Simulation summary

1. W3B4 (Immm): RPA@r²SCAN E_form -0.24 eV/atom
2. magnesium aluminum niobium oxide Mg2AlNbO6 (Fm-3m, #225): DFT-HSE06 E_form -2.52 eV/atom
3. NaScBi2O6 (R3): DFT-HSE06 E_form -1.77 eV/atom
4. calcium iridium oxide Ca3IrO6 (Fm-3m, #225): DFT-PBEsol (remark: doubtful) E_form -2.03 eV/atom
5. Hf2Mn4Al3 (P-3m1): PET-OMat-S (machine-learned potential) E_form -0.26 eV/atom
6. C8H6Se2 (P21/c, #14): r²SCAN+D4 E_form 0.10 eV/atom
7. Ca2PdRh3Ge2P2 (C2): DFT (LDA) (remark: doubtful: it includes the strain energy of another functional's geometry) E_form -0.92 eV/atom
8. rubidium mercury gallium telluride RbHg2GaTe4 (I222, #23): rSCAN (remark: doubtful: it includes the strain energy of another functional's geometry) E_form -0.53 eV/atom
9. cesium actinium telluride CsAcTe2 (P63/mmc, #194): DFT-PBEsol E_form -1.47 eV/atom
10. copper zinc iodide Cu2ZnI4 (Fmm2, #42): DFT-r2SCAN E_form -0.56 eV/atom
11. cobalt platinum nickel silicide CoPtNiSi3 (Pmm2, #25): TPSS (remark: doubtful: it includes the strain energy of another functional's geometry) E_form -0.31 eV/atom
12. F2NiO6Te2 (P-3, #147): N12 (remark: doubtful: it includes the strain energy of another functional's geometry) E_form -0.94 eV/atom
13. Sc3RhCo2 intermetallic (I4/mmm, #139), I4/mmm site ordering, fraction of unlike pairs = 67%: DFT-PBEsol E_form -0.57 eV/atom
14. iron scandium nitride Fe6Sc2N (P4/mmm, #123): PET-OMat-S (machine-learned potential) E_form -0.13 eV/atom
15. C10H9BrN2O (P-1): r²SCAN+D3(BJ) E_form -0.13 eV/atom
16. indium aluminum antimonide In4Al3Sb7 (R3m, #160), R3m site ordering, fraction of unlike pairs = 43%: DFT (LDA) (remark: doubtful: it includes the strain energy of another functional's geometry) E_form -0.11 eV/atom